Calculated properties

With RPBE ΔSCF on r2SCAN+rVV10 geometries, we obtain for a surface Mo atom (bonded to 10 Mo, and to 2 C and Ru of the adsorbate; 0.1 Å above the adsorbate-free surface's top heavy atom; one of 2 alike) beside intact adsorbed RuCp2 on uncovered (110) face of molybdenum (θ = 0.89 nm⁻²) (remark: its lab check passed, but had no case like this; partly dissociated, with a bond stretched by over 18%) an E_B(Mo 3d5/2) (E_F = 0, calibrated to one experimental line) of 227.80 eV and a ΔE_B(Mo 3d5/2) relative to the substrate line of -0.10 eV.